Computed values

Within r2SCAN+D4, LiCd₂AlSe₄ (lithium cadmium aluminum selenide) (I4̄) (at p = 2 GPa) is found to have a one-third of the trace of the high-frequency dielectric tensor of 5.445, a polarization-averaged long-wavelength refractive index of 2.333 and an extraordinary minus ordinary refractive index of -0.036. the Ta-Li compound Ta₂Li (P2₁/m) was studied in PBEsol, where its DOS within ~0.2 eV of EF equals 1.052 states/eV per atom, its GH equals 28.31 GPa, its polycrystalline Young's modulus (Hill) equals 75.96 GPa, its Hill-averaged Poisson ratio equals 0.342, its longitudinal wave velocity of the polycrystalline aggregate equals 3.166 km/s and its vt (polycrystal) equals 1.553 km/s. the W-Ni-Al compound W₂NiAl₃ (R3̄m) was studied in rev-vdW-DF2, where its DOS within ~0.2 eV of EF equals 0.420 states/eV per atom. Rb₂PdP₂ (rubidium palladium phosphide) (Cmcm) was studied in PBEsol (remark: doubtful), where its one-third of the trace of the high-frequency dielectric tensor equals 7.224 and its polarization-averaged long-wavelength refractive index equals 2.688.